Simulation summary

When NaS3V in R3c, #161 is calculated with DFT (PBEsol) (remark: doubtful: the gap is so narrow that the bands may be inverted), the directional harmonic mean hole mass ⟨1/m_h*⟩⁻¹ is 0.580 mₑ.